At the HSE06 hybrid DFT level, an Y–F defect pair (Y$_{\mathrm{Zr}}$–F$_{\mathrm{i}}$) in monoclinic ZrO$_2$ (ground-state configuration in each charge state) (remark: not checked against measurements) shows a ΔE$_{form}$ at ε$_{vol}$ = -1.5% (hydrostatic), q = -2, E$_F$ at VBM of 178 meV, a ΔE$_{form}$ at ε$_{vol}$ = +1.5% (hydrostatic), q = -2, E$_F$ at VBM of -135 meV, a formation enthalpy change of the defect in charge state -2 with -2% equibiaxial strain in the (001) plane, Fermi energy at the valence-band edge of 415 meV, a formation enthalpy change of the defect in charge state -2 with +2% equibiaxial strain in the (001) plane, Fermi energy at the valence-band edge of -265 meV, a change in defect formation energy at -1% strain under uniaxial stress along [100], charge state -2, Fermi level at the VBM of 66 meV and a change in defect formation energy at +1% strain under uniaxial stress along [100], charge state -2, Fermi level at the VBM of -61 meV. At the HSE06 hybrid DFT level, F on C's site next to Sc on Si's site in 4H-SiC [P63mc] (in its lowest form at each charge) (remark: not checked against measurements) shows a ΔE$_{form}$ at ε$_{vol}$ = -1.5% (hydrostatic), q = +2, E$_F$ at VBM of 238 meV, a ΔE$_{form}$ at ε$_{vol}$ = +1.5% (hydrostatic), q = +2, E$_F$ at VBM of -238 meV, a formation enthalpy change of the defect in charge state +2 with -2% equibiaxial strain in the (001) plane, Fermi energy at the valence-band edge of 777 meV, a formation enthalpy change of the defect in charge state +2 with +2% equibiaxial strain in the (001) plane, Fermi energy at the valence-band edge of -490 meV, a ΔE$_{form}$ (-1% strain, uniaxial stress ∥ [100], q = +2, E$_F$ at VBM, most stable orientation) of 244 meV and a ΔE$_{form}$ (+1% strain, uniaxial stress ∥ [100], q = +2, E$_F$ at VBM, most stable orientation) of -67 meV. According to HSE06 hybrid DFT, Be on Ga's site in zinc-blende GaAs [F-43m] (in its lowest form at each charge) has a ΔE$_{form}$ at ε$_{vol}$ = -1.5% (hydrostatic), q = -1, E$_F$ at VBM of -92 meV, a ΔE$_{form}$ at ε$_{vol}$ = +1.5% (hydrostatic), q = -1, E$_F$ at VBM of 86 meV, a formation enthalpy change of the defect in charge state -1 with -2% equibiaxial strain in the (001) plane, Fermi energy at the valence-band edge of -225 meV, a formation enthalpy change of the defect in charge state -1 with +2% equibiaxial strain in the (001) plane, Fermi energy at the valence-band edge of -8 meV, a change in defect formation energy at -1% strain under uniaxial stress along [110], charge state -1, Fermi level at the VBM of -94 meV and a change in defect formation energy at +1% strain under uniaxial stress along [110], charge state -1, Fermi level at the VBM of -1 meV. At the HSE06 hybrid DFT level, a C–N defect pair (CSi–NO) in α-quartz SiO$_2$ (ground-state configuration in each charge state) (remark: the supercell may bias an open shell's anisotropy; not checked against measurements) shows a change in defect formation energy at -1.5% volumetric strain under hydrostatic deformation, charge state 0 of -96 meV, a change in defect formation energy at +1.5% volumetric strain under hydrostatic deformation, charge state 0 of 100 meV, a change in defect formation energy at -2% biaxial strain in the (001) plane for charge state 0 of -212 meV, a change in defect formation energy at +2% biaxial strain in the (001) plane for charge state 0 of 234 meV, a strain-induced shift in formation energy for the lowest-energy defect orientation, uniaxial stress along [100], -1% strain, q = 0 of -74 meV and a strain-induced shift in formation energy for the lowest-energy defect orientation, uniaxial stress along [100], +1% strain, q = 0 of 23 meV. According to HSE06 hybrid DFT, a Ge–Hf defect pair (GeAl–HfAl) in wurtzite AlN [#186] (ground-state configuration in each charge state) (remark: not checked against measurements) has a change in defect formation energy at -1.5% volumetric strain under hydrostatic deformation, charge state 0 of 291 meV, a change in defect formation energy at +1.5% volumetric strain under hydrostatic deformation, charge state 0 of -284 meV, a change in defect formation energy at -2% biaxial strain in the (001) plane for charge state 0 of 472 meV, a change in defect formation energy at +2% biaxial strain in the (001) plane for charge state 0 of -486 meV, a strain-induced shift in formation energy for the lowest-energy defect orientation, uniaxial stress along [100], -1% strain, q = 0 of 74 meV and a strain-induced shift in formation energy for the lowest-energy defect orientation, uniaxial stress along [100], +1% strain, q = 0 of -102 meV. According to HSE06 hybrid DFT, a Mg–vacancy defect pair (MgAl–VAl) in α-Al$_2$O$_3$ (ground-state configuration in each charge state) (remark: the spin is unsure; the supercell may bias an open shell's anisotropy; not checked against measurements) has a ΔE$_{form}$ at ε$_{vol}$ = -1.5% (hydrostatic), q = -1, E$_F$ at VBM of 150 meV, a ΔE$_{form}$ at ε$_{vol}$ = +1.5% (hydrostatic), q = -1, E$_F$ at VBM of -165 meV, a formation enthalpy change of the defect in charge state -1 with -2% equibiaxial strain in the (001) plane, Fermi energy at the valence-band edge of 274 meV, a formation enthalpy change of the defect in charge state -1 with +2% equibiaxial strain in the (001) plane, Fermi energy at the valence-band edge of -658 meV, a ΔE$_{form}$ (-1% strain, uniaxial stress ∥ [100], q = -1, E$_F$ at VBM, most stable orientation) of 9 meV and a ΔE$_{form}$ (+1% strain, uniaxial stress ∥ [100], q = -1, E$_F$ at VBM, most stable orientation) of -135 meV. According to HSE06 hybrid DFT, an Au–F defect pair (Au$_{\mathrm{Si}}$–F$_{\mathrm{i}}$) in diamond cubic Si [#227] (ground-state configuration in each charge state) (remark: the spin is unsure) has a change in defect formation energy at -1.5% volumetric strain under hydrostatic deformation, charge state 0 of 152 meV, a change in defect formation energy at +1.5% volumetric strain under hydrostatic deformation, charge state 0 of -150 meV, a strain-induced shift in formation energy for the lowest-energy defect orientation, uniaxial stress along [110], -1% strain, q = 0 of 6 meV and a strain-induced shift in formation energy for the lowest-energy defect orientation, uniaxial stress along [110], +1% strain, q = 0 of -122 meV. At the HSE06 hybrid DFT level, a Sc–vacancy defect pair (ScHf–VO) in o-HfO$_2$ [#29] (ground-state configuration in each charge state) (remark: not checked against measurements) shows a ΔE$_{form}$ at ε$_{vol}$ = -1.5% (hydrostatic), q = -1, E$_F$ at VBM of -34 meV, a ΔE$_{form}$ at ε$_{vol}$ = +1.5% (hydrostatic), q = -1, E$_F$ at VBM of 30 meV, a formation enthalpy change of the defect in charge state -1 with -2% equibiaxial strain in the (001) plane, Fermi energy at the valence-band edge of -86 meV, a formation enthalpy change of the defect in charge state -1 with +2% equibiaxial strain in the (001) plane, Fermi energy at the valence-band edge of 14 meV, a change in defect formation energy at -1% strain under uniaxial stress along [100], charge state -1, Fermi level at the VBM of -32 meV and a change in defect formation energy at +1% strain under uniaxial stress along [100], charge state -1, Fermi level at the VBM of 26 meV.